Calculated properties

With r²SCAN+rVV10, we obtain for HfSbTc$_{2}$ in Fm-3m, No. 225 (face: (1 1 1), rich: Sb) a (111) surface energy for the lowest-energy termination under the most Sb-rich conditions of 0.85 J/m^2 and a Φ_(111) for the lowest-energy termination at the Sb-rich limit of 4.79 eV.